Relaxed structures from a DFT study of the etch step (*Si)3CF + HF(g) → (*Si)2CHF + *SiF (HF breaking the C-Si back bond) on 4H-SiC(000-1), with one F on each top C atom

They can include metastable forms, forms that only their symmetry keeps from distorting, and reference structures, such as a clean host or a free molecule. Many lattices were held, and may come from another functional. Learned potentials proposed many of the starting structures, and made any amorphous part.

A slab (48 C, 13 F, 13 H and 48 Si atoms), relaxed in r2SCAN+rVV10 with the first 36 atoms held:
122
Lattice="10.6518 0 0 -5.3259 9.2248 0 0 0 27.5" pbc="T T F"
H 0 0 6
H 5.326 0 6
H 2.663 1.537 6
H 7.989 1.537 6
H 0 3.075 6
H 5.326 3.075 6
H -2.663 4.612 6
H 2.663 4.612 6
H 0 6.15 6
H 5.326 6.15 6
H -2.663 7.687 6
H 2.663 7.687 6
Si 0 0 7.491
Si 5.326 0 7.491
Si 2.663 1.537 7.491
Si 7.989 1.537 7.491
Si 0 3.075 7.491
Si 5.326 3.075 7.491
Si -2.663 4.612 7.491
Si 2.663 4.612 7.491
Si 0 6.15 7.491
Si 5.326 6.15 7.491
Si -2.663 7.687 7.491
Si 2.663 7.687 7.491
C 3.551 0 8.114
C 8.877 0 8.114
C 0.888 1.537 8.114
C 6.214 1.537 8.114
C -1.775 3.075 8.114
C 3.551 3.075 8.114
C 0.888 4.612 8.114
C 6.213 4.612 8.114
C -1.775 6.15 8.114
C 3.551 6.15 8.114
C -4.438 7.687 8.114
C 0.888 7.687 8.114
Si 3.551 0 10.006
Si 8.877 -0.001 10.006
Si 0.888 1.537 10.006
Si 6.213 1.537 10.005
Si -1.775 3.075 10.005
Si 3.55 3.075 10.006
Si 0.888 4.613 10.005
Si 6.214 4.612 10.005
Si 3.551 6.149 10.006
Si -1.775 6.151 10.005
Si -4.438 7.687 10.005
Si 0.888 7.688 10.006
C 0.001 -0.001 10.64
C 5.326 0 10.641
C 2.663 1.538 10.641
C 7.989 1.537 10.639
C 0 3.075 10.64
C 5.326 3.075 10.639
C -2.663 4.613 10.638
C 2.662 4.612 10.641
C 5.326 6.15 10.64
C 0 6.15 10.64
C -2.663 7.688 10.641
C 2.663 7.687 10.641
Si 0.001 -0.001 12.525
Si 5.326 0 12.526
Si 2.663 1.538 12.526
Si 7.99 1.536 12.523
Si 0.001 3.074 12.524
Si 5.324 3.075 12.523
Si -2.662 4.614 12.522
Si 2.662 4.613 12.526
Si 5.325 6.15 12.525
Si 0 6.151 12.525
Si -2.662 7.688 12.525
Si 2.663 7.687 12.526
C 7.102 3.076 13.146
C 1.776 0 13.154
C 7.102 0 13.154
C -0.887 1.537 13.151
C 4.439 1.538 13.155
C 1.775 3.075 13.154
C -0.888 4.613 13.152
C 4.438 4.613 13.152
C -3.55 6.149 13.152
C 1.775 6.15 13.155
C -0.887 7.688 13.154
C 4.439 7.687 13.153
Si -0.886 1.536 15.046
Si 7.1 3.072 15.036
Si -0.885 4.612 15.046
Si 4.437 4.613 15.048
Si -3.552 6.152 15.047
Si 4.438 7.688 15.05
Si 1.775 0 15.051
Si 7.101 -0.001 15.051
Si 4.438 1.537 15.053
Si 1.775 3.075 15.051
Si 1.775 6.15 15.051
Si -0.888 7.688 15.051
C 0 0 15.662
C 5.326 0 15.664
C 2.663 1.537 15.664
C 7.989 1.54 15.654
C -0.002 3.075 15.661
C 5.329 3.077 15.658
C 2.663 4.612 15.663
C 7.987 4.609 15.655
C -0.001 6.149 15.663
C 5.326 6.15 15.66
C -2.663 7.686 15.664
C 2.663 7.687 15.663
F 0 0 17.081
F 5.327 0 17.082
F 2.662 1.537 17.082
F 7.99 1.558 17.074
F -0.013 3.077 17.081
F 5.352 3.086 17.077
F -2.661 4.615 17.085
F 2.664 4.612 17.082
F -0.003 6.146 17.082
F 5.331 6.146 17.079
F -2.665 7.682 17.082
F 2.665 7.686 17.082
H 7.49 3.464 18.688
F 7.254 2.995 19.448

A slab (48 C, 13 F, 13 H and 48 Si atoms), relaxed in r2SCAN+rVV10 with the first 36 atoms held:
122
Lattice="10.6518 0 0 -5.3259 9.2248 0 0 0 27.5" pbc="T T F"
H 0 0 6
H 5.326 0 6
H 2.663 1.537 6
H 7.989 1.537 6
H 0 3.075 6
H 5.326 3.075 6
H -2.663 4.612 6
H 2.663 4.612 6
H 0 6.15 6
H 5.326 6.15 6
H -2.663 7.687 6
H 2.663 7.687 6
Si 0 0 7.491
Si 5.326 0 7.491
Si 2.663 1.537 7.491
Si 7.989 1.537 7.491
Si 0 3.075 7.491
Si 5.326 3.075 7.491
Si -2.663 4.612 7.491
Si 2.663 4.612 7.491
Si 0 6.15 7.491
Si 5.326 6.15 7.491
Si -2.663 7.687 7.491
Si 2.663 7.687 7.491
C 3.551 0 8.114
C 8.877 0 8.114
C 0.888 1.537 8.114
C 6.214 1.537 8.114
C -1.775 3.075 8.114
C 3.551 3.075 8.114
C 0.888 4.612 8.114
C 6.213 4.612 8.114
C -1.775 6.15 8.114
C 3.551 6.15 8.114
C -4.438 7.687 8.114
C 0.888 7.687 8.114
Si 3.552 -0.001 10.004
Si 8.872 0.008 10.006
Si 0.887 1.537 10.003
Si 6.217 1.545 10.013
Si 3.559 3.074 10.007
Si 8.868 3.073 10.011
Si 0.888 4.611 10.002
Si 6.217 4.604 10.013
Si -1.78 6.143 10.003
Si 3.552 6.15 10.005
Si 0.889 7.692 10.001
Si 6.212 7.686 10.005
C 5.327 0.002 10.642
C 10.649 0 10.636
C 2.663 1.538 10.634
C -0.001 3.075 10.639
C 2.664 4.61 10.634
C 5.328 6.148 10.644
C -0.001 6.153 10.627
C -2.663 7.683 10.636
C 2.665 7.69 10.635
C 7.989 1.536 10.653
C 5.323 3.075 10.655
C -2.66 4.614 10.651
Si 5.33 0.009 12.524
Si 10.644 0.002 12.514
Si 2.667 1.537 12.511
Si 0 3.067 12.517
Si 2.667 4.608 12.511
Si 5.324 6.142 12.526
Si 0.002 6.164 12.495
Si -2.662 7.68 12.512
Si 2.666 7.698 12.512
Si 7.961 1.582 12.566
Si 5.376 3.075 12.57
Si 7.96 4.562 12.557
C 1.774 3.072 13.148
C -0.879 4.626 13.135
C 1.775 6.154 13.117
C -0.887 7.691 13.148
C -3.553 9.219 13.121
C 7.103 0 13.159
C 4.433 1.538 13.157
C 9.762 1.537 13.159
C 7.103 3.076 13.209
C 4.432 4.611 13.16
C -3.544 6.14 13.16
C 4.44 7.686 13.153
Si 7.095 0.006 15.041
Si 4.414 1.525 15.035
Si 9.738 1.546 15.04
Si 1.779 3.064 15.039
Si 4.422 4.61 15.04
Si -0.781 4.667 14.974
Si 7.094 6.121 15.026
Si 1.788 6.164 14.989
Si -0.894 7.703 15.037
Si 4.442 7.685 15.045
Si -3.57 9.206 14.995
C 2.633 1.502 15.647
C -0.011 3.093 15.641
C 2.634 4.625 15.644
C -2.676 7.665 15.649
C 5.321 0.01 15.656
C 10.647 0.004 15.652
C 5.337 6.126 15.661
C 0.024 6.191 15.657
C 2.666 7.679 15.651
C 8.009 1.465 15.839
C 5.131 3.067 15.84
H -2.102 3.669 15.788
C -2.601 4.673 15.901
Si 6.932 2.973 16.204
F 5.351 0.069 17.076
F 8.332 0.957 17.147
F 2.539 1.442 17.058
F -0.087 3.132 17.059
F 4.524 3.076 17.141
F 2.535 4.702 17.054
F 5.368 6.085 17.079
F 0.098 6.21 17.062
F 2.647 7.577 17.062
F -2.675 7.763 17.059
F -5.23 9.177 17.063
F -2.296 5.149 17.17
F 7.008 3.075 17.776

A slab (48 C, 13 F, 13 H and 48 Si atoms), relaxed in r2SCAN+rVV10 with the first 36 atoms held:
122
Lattice="10.6518 0 0 -5.3259 9.2248 0 0 0 27.5" pbc="T T F"
H 0 0 6
H 5.326 0 6
H 2.663 1.537 6
H 7.989 1.537 6
H 0 3.075 6
H 5.326 3.075 6
H -2.663 4.612 6
H 2.663 4.612 6
H 0 6.15 6
H 5.326 6.15 6
H -2.663 7.687 6
H 2.663 7.687 6
Si 0 0 7.491
Si 5.326 0 7.491
Si 2.663 1.537 7.491
Si 7.989 1.537 7.491
Si 0 3.075 7.491
Si 5.326 3.075 7.491
Si -2.663 4.612 7.491
Si 2.663 4.612 7.491
Si 0 6.15 7.491
Si 5.326 6.15 7.491
Si -2.663 7.687 7.491
Si 2.663 7.687 7.491
C 3.551 0 8.114
C 8.877 0 8.114
C 0.888 1.537 8.114
C 6.214 1.537 8.114
C -1.775 3.075 8.114
C 3.551 3.075 8.114
C 0.888 4.612 8.114
C 6.213 4.612 8.114
C -1.775 6.15 8.114
C 3.551 6.15 8.114
C -4.438 7.687 8.114
C 0.888 7.687 8.114
Si 3.552 0.001 10.002
Si 8.873 0.007 10.004
Si 0.886 1.538 10.003
Si 6.218 1.545 10.011
Si 3.559 3.075 10.004
Si 8.868 3.075 10.012
Si 0.888 4.611 10.005
Si 6.218 4.605 10.012
Si -1.779 6.143 10.004
Si 3.552 6.149 10.003
Si 0.888 7.689 10.002
Si 6.212 7.687 10.005
C 5.327 0.002 10.639
C 10.648 0.001 10.637
C 2.663 1.54 10.632
C 7.991 1.534 10.649
C -0.002 3.074 10.643
C 5.322 3.075 10.649
C 2.666 4.609 10.637
C 5.326 6.148 10.644
C -0.001 6.151 10.632
C -2.661 7.686 10.632
C 2.665 7.688 10.632
C -2.661 4.615 10.652
Si 5.33 0.007 12.518
Si 10.642 0.003 12.516
Si 2.663 1.542 12.506
Si -0.005 3.073 12.524
Si 2.67 4.605 12.515
Si 5.327 6.144 12.525
Si -0.002 6.153 12.504
Si -2.66 7.686 12.506
Si 2.667 7.69 12.506
Si 7.963 1.582 12.56
Si 5.378 3.075 12.559
Si 7.961 4.565 12.564
C 1.774 -0.001 13.117
C 4.431 1.541 13.148
C -0.883 4.62 13.149
C 1.776 6.149 13.116
C -0.884 7.694 13.148
C 1.782 9.22 13.149
C 9.758 1.537 13.169
C 1.773 3.073 13.152
C 7.098 3.068 13.184
C 4.44 4.607 13.168
C -3.546 6.155 13.152
C 4.438 7.685 13.153
Si 1.762 0.016 14.988
Si 4.407 1.519 15.017
Si 1.772 3.075 15.045
Si -0.819 4.643 15.015
Si 4.454 4.604 15.049
Si 1.798 6.149 14.987
Si -3.562 6.214 15.02
Si -0.884 7.695 15.038
Si 4.441 7.686 15.045
Si 1.773 9.19 15.018
Si 9.746 1.549 15.052
H 7.622 3.888 15.461
C 0.005 0.002 15.649
C 5.332 0.013 15.635
C 2.635 1.528 15.644
C 2.659 4.618 15.648
C 0.041 6.178 15.643
C -2.662 7.731 15.644
C 2.671 7.66 15.644
C -0.018 3.083 15.665
C 5.338 6.139 15.666
C -2.517 4.857 15.795
C 8.041 1.368 15.888
C 5.147 3.039 15.884
Si 6.879 2.701 16.373
F 5.409 0.145 17.059
F 2.556 1.428 17.054
F -0.061 3.095 17.084
F 2.542 4.703 17.057
F 5.374 6.103 17.085
F 0.062 6.193 17.06
F 2.624 7.542 17.055
F -2.657 7.757 17.061
F -5.192 9.162 17.059
F 8.391 0.83 17.173
F 4.504 3.072 17.169
F -2.398 5.039 17.153
F 7.038 2.981 17.896

A slab (48 C, 13 F, 13 H and 48 Si atoms), relaxed in r2SCAN+rVV10 with the first 36 atoms held:
122
Lattice="10.6518 0 0 -5.3259 9.2248 0 0 0 27.5" pbc="T T F"
H 0 0 6
H 5.326 0 6
H 2.663 1.537 6
H 7.989 1.537 6
H 0 3.075 6
H 5.326 3.075 6
H -2.663 4.612 6
H 2.663 4.612 6
H 0 6.15 6
H 5.326 6.15 6
H -2.663 7.687 6
H 2.663 7.687 6
Si 0 0 7.491
Si 5.326 0 7.491
Si 2.663 1.537 7.491
Si 7.989 1.537 7.491
Si 0 3.075 7.491
Si 5.326 3.075 7.491
Si -2.663 4.612 7.491
Si 2.663 4.612 7.491
Si 0 6.15 7.491
Si 5.326 6.15 7.491
Si -2.663 7.687 7.491
Si 2.663 7.687 7.491
C 3.551 0 8.114
C 8.877 0 8.114
C 0.888 1.537 8.114
C 6.214 1.537 8.114
C -1.775 3.075 8.114
C 3.551 3.075 8.114
C 0.888 4.612 8.114
C 6.213 4.612 8.114
C -1.775 6.15 8.114
C 3.551 6.15 8.114
C -4.438 7.687 8.114
C 0.888 7.687 8.114
Si 3.551 0 10.006
Si 8.877 0 10.006
Si 0.888 1.537 10.006
Si 6.214 1.537 10.006
Si -1.775 3.075 10.005
Si 3.55 3.075 10.006
Si 0.888 4.612 10.006
Si 6.214 4.612 10.005
Si 3.551 6.15 10.006
Si -1.775 6.15 10.005
Si -4.438 7.688 10.005
Si 0.888 7.687 10.006
C 0 0 10.641
C 5.326 0 10.641
C 2.663 1.537 10.641
C 7.989 1.537 10.64
C 0 3.075 10.641
C 5.326 3.075 10.64
C -2.662 4.612 10.639
C 2.663 4.612 10.64
C 0 6.15 10.641
C 5.326 6.15 10.639
C -2.662 7.687 10.64
C 2.663 7.687 10.641
Si 0.001 -0.001 12.526
Si 5.326 0 12.527
Si 2.664 1.538 12.527
Si 7.99 1.537 12.524
Si 0.001 3.074 12.525
Si 5.325 3.075 12.524
Si -2.662 4.612 12.522
Si 2.662 4.612 12.525
Si 5.325 6.15 12.523
Si 0 6.15 12.526
Si -2.662 7.688 12.524
Si 2.663 7.687 12.526
C 7.102 3.076 13.149
C -3.549 6.149 13.148
C 1.776 -0.001 13.154
C 7.102 0 13.154
C -0.887 1.537 13.153
C 4.439 1.539 13.156
C 1.776 3.075 13.154
C -0.888 4.612 13.153
C 4.438 4.612 13.15
C 1.775 6.15 13.155
C -0.887 7.687 13.153
C 4.439 7.686 13.154
Si -0.887 1.537 15.049
Si 7.1 3.072 15.042
Si -0.887 4.613 15.048
Si 4.436 4.612 15.044
Si -3.552 6.153 15.038
Si -0.888 7.688 15.049
Si 1.775 0 15.052
Si 7.101 0 15.05
Si 4.438 1.538 15.054
Si 1.775 3.075 15.051
Si 1.774 6.15 15.052
Si 4.437 7.688 15.051
C 0 0 15.663
C 5.326 0 15.663
C 2.662 1.538 15.664
C 7.988 1.539 15.659
C -0.002 3.075 15.662
C 5.328 3.078 15.66
C 2.663 4.613 15.661
C 7.984 4.613 15.655
C -0.003 6.15 15.663
C 5.328 6.148 15.653
C -2.664 7.685 15.661
C 2.662 7.687 15.664
F 2.663 1.535 17.082
F 7.988 1.55 17.078
F -0.004 3.075 17.08
F 5.349 3.095 17.081
F -2.664 4.612 17.084
F 2.673 4.612 17.079
F -0.009 6.145 17.081
F 5.35 6.134 17.074
F -2.666 7.669 17.079
F 2.665 7.689 17.082
F 0.002 9.223 17.081
F 5.327 9.22 17.081
H 6.707 4.869 18.612
F 6.431 4.995 19.484

A slab (48 C, 13 F, 13 H and 48 Si atoms), relaxed in r2SCAN+rVV10 with the first 36 atoms held:
122
Lattice="10.6518 0 0 -5.3259 9.2248 0 0 0 27.5" pbc="T T F"
H 0 0 6
H 5.326 0 6
H 2.663 1.537 6
H 7.989 1.537 6
H 0 3.075 6
H 5.326 3.075 6
H -2.663 4.612 6
H 2.663 4.612 6
H 0 6.15 6
H 5.326 6.15 6
H -2.663 7.687 6
H 2.663 7.687 6
Si 0 0 7.491
Si 5.326 0 7.491
Si 2.663 1.537 7.491
Si 7.989 1.537 7.491
Si 0 3.075 7.491
Si 5.326 3.075 7.491
Si -2.663 4.612 7.491
Si 2.663 4.612 7.491
Si 0 6.15 7.491
Si 5.326 6.15 7.491
Si -2.663 7.687 7.491
Si 2.663 7.687 7.491
C 3.551 0 8.114
C 8.877 0 8.114
C 0.888 1.537 8.114
C 6.214 1.537 8.114
C -1.775 3.075 8.114
C 3.551 3.075 8.114
C 0.888 4.612 8.114
C 6.213 4.612 8.114
C -1.775 6.15 8.114
C 3.551 6.15 8.114
C -4.438 7.687 8.114
C 0.888 7.687 8.114
Si 3.551 0 10.006
Si 8.877 -0.001 10.006
Si 0.888 1.537 10.006
Si 6.214 1.537 10.005
Si -1.775 3.075 10.005
Si 3.55 3.075 10.005
Si 0.888 4.612 10.006
Si 6.214 4.612 10.005
Si 3.551 6.15 10.006
Si -1.775 6.15 10.005
Si -4.438 7.688 10.006
Si 0.888 7.687 10.006
C 0 0 10.641
C 5.326 0 10.641
C 2.663 1.538 10.641
C 7.989 1.537 10.639
C 0 3.075 10.641
C 5.326 3.075 10.639
C -2.662 4.612 10.639
C 2.663 4.612 10.64
C 0 6.15 10.641
C 5.326 6.15 10.639
C -2.662 7.688 10.64
C 2.663 7.687 10.641
Si 0.001 -0.001 12.526
Si 5.327 0 12.526
Si 2.663 1.538 12.526
Si 7.99 1.536 12.523
Si 0 3.074 12.525
Si 5.325 3.075 12.522
Si -2.662 4.613 12.521
Si 2.662 4.613 12.525
Si 5.326 6.15 12.523
Si 0 6.15 12.526
Si -2.662 7.688 12.524
Si 2.664 7.687 12.526
C 7.102 3.075 13.146
C 4.439 4.612 13.149
C -3.549 6.149 13.148
C 1.776 0 13.153
C 7.102 0 13.153
C -0.887 1.537 13.153
C 4.439 1.538 13.154
C 1.775 3.075 13.154
C -0.888 4.612 13.154
C 1.775 6.15 13.154
C -0.887 7.688 13.153
C 4.439 7.686 13.155
Si 1.775 0 15.05
Si -0.887 1.537 15.049
Si 7.101 3.072 15.037
Si -0.886 4.612 15.05
Si 4.437 4.613 15.043
Si -3.551 6.152 15.041
Si -0.887 7.688 15.049
Si 7.102 -0.001 15.05
Si 4.438 1.537 15.051
Si 1.775 3.075 15.051
Si 1.775 6.149 15.051
Si 4.439 7.687 15.053
C 0 0 15.663
C 5.327 0.001 15.663
C 2.663 1.537 15.663
C 7.988 1.539 15.658
C -0.001 3.075 15.663
C 5.329 3.077 15.655
C 2.664 4.612 15.661
C 7.984 4.611 15.654
C -0.001 6.15 15.662
C 5.329 6.146 15.658
C -2.663 7.686 15.66
C 2.663 7.687 15.664
F 0.001 0 17.081
F 5.329 0.004 17.081
F 2.664 1.536 17.081
F 7.984 1.555 17.077
F -0.004 3.075 17.081
F 5.348 3.089 17.077
F 2.674 4.611 17.079
F 7.975 4.608 17.082
F -0.003 6.147 17.08
F 5.346 6.126 17.079
F -2.664 7.678 17.079
F 2.664 7.689 17.082
H 6.577 4.343 18.596
F 6.35 4.314 19.49

A slab (48 C, 13 F, 13 H and 48 Si atoms), relaxed in r2SCAN+rVV10 with the first 36 atoms held:
122
Lattice="10.6518 0 0 -5.3259 9.2248 0 0 0 27.5" pbc="T T F"
H 0 0 6
H 5.326 0 6
H 2.663 1.537 6
H 7.989 1.537 6
H 0 3.075 6
H 5.326 3.075 6
H -2.663 4.612 6
H 2.663 4.612 6
H 0 6.15 6
H 5.326 6.15 6
H -2.663 7.687 6
H 2.663 7.687 6
Si 0 0 7.491
Si 5.326 0 7.491
Si 2.663 1.537 7.491
Si 7.989 1.537 7.491
Si 0 3.075 7.491
Si 5.326 3.075 7.491
Si -2.663 4.612 7.491
Si 2.663 4.612 7.491
Si 0 6.15 7.491
Si 5.326 6.15 7.491
Si -2.663 7.687 7.491
Si 2.663 7.687 7.491
C 3.551 0 8.114
C 8.877 0 8.114
C 0.888 1.537 8.114
C 6.214 1.537 8.114
C -1.775 3.075 8.114
C 3.551 3.075 8.114
C 0.888 4.612 8.114
C 6.213 4.612 8.114
C -1.775 6.15 8.114
C 3.551 6.15 8.114
C -4.438 7.687 8.114
C 0.888 7.687 8.114
Si 0.889 1.533 10.004
Si 6.212 1.538 10.007
Si -1.777 3.078 9.998
Si 3.551 3.076 10.006
Si 0.888 4.614 10.007
Si 6.213 4.62 10.007
Si 3.556 6.149 10.002
Si -1.782 6.154 10.007
Si -4.433 7.678 10.01
Si 0.887 7.688 10.006
Si -1.777 9.22 10.002
Si 3.554 9.222 10.005
C 5.323 0 10.643
C 2.665 1.535 10.639
C 7.992 1.538 10.632
C -0.002 3.073 10.632
C 5.325 3.077 10.646
C -2.659 4.605 10.63
C 2.665 4.615 10.643
C 5.313 6.148 10.639
C -0.002 6.152 10.646
C -2.655 7.698 10.639
C 2.664 7.685 10.639
C -5.323 9.22 10.646
Si 2.665 1.531 12.518
Si 7.994 1.539 12.504
Si -0.003 3.072 12.504
Si 5.324 3.082 12.528
Si 2.671 4.619 12.525
Si -2.692 4.663 12.519
Si -0.006 6.155 12.528
Si 5.376 6.152 12.545
Si -2.689 7.645 12.545
Si 2.668 7.683 12.518
Si -5.318 9.211 12.528
Si -0.009 9.221 12.525
C 7.104 0.003 13.126
C -0.883 1.531 13.146
C 1.772 3.075 13.126
C 7.107 3.074 13.142
C -0.889 4.607 13.142
C -3.558 6.162 13.104
C 4.438 1.541 13.162
C 4.444 4.62 13.18
C 1.773 6.152 13.162
C -0.897 7.686 13.18
C 4.437 7.677 13.166
C -3.541 9.222 13.166
H -3.1 5.367 14.875
Si -0.882 1.529 15.03
Si 7.088 3.015 15.013
Si 1.792 3.069 14.999
Si -0.829 4.594 15.013
Si 4.438 7.684 15.045
Si -3.547 9.223 15.045
Si 1.773 9.208 14.999
Si 4.439 1.53 15.055
Si 4.477 4.624 15.068
Si 1.782 6.146 15.056
Si -0.916 7.66 15.069
C -2.633 4.561 15.492
C 7.993 1.515 15.644
C 0.018 3.06 15.645
C -5.32 9.216 15.642
C 2.663 1.548 15.655
C 5.344 3.074 15.674
C 2.671 4.598 15.654
C -0.007 6.134 15.674
C 2.655 7.693 15.656
C 0.009 9.211 15.653
C 5.202 6.169 15.948
C -2.617 7.805 15.949
Si -3.785 6.557 16.689
F -2.909 5.039 16.939
F 5.496 0.071 17.061
F 8.006 1.57 17.065
F 2.604 1.681 17.066
F -0.034 3.076 17.065
F 5.393 3.112 17.096
F 2.519 4.501 17.061
F -0.065 6.11 17.096
F 2.57 7.811 17.066
F -5.271 9.13 17.07
F 4.456 6.088 17.189
F -2.173 8.411 17.19
F -3.948 6.841 18.212
